First-principles data

formula & space group & case & method & volume [Å³ per atom] \\
\hline
lutetium selenide (Lu$_{6}$Se$_{5}$) & C2/m & (001) plane strained biaxially by +0.8% & PET-OMat-S (machine-learned potential) & 24 \\
In$_{3}$Al$_{2}$N$_{2}$As$_{3}$ & R3m & - & r²SCAN & 21 \\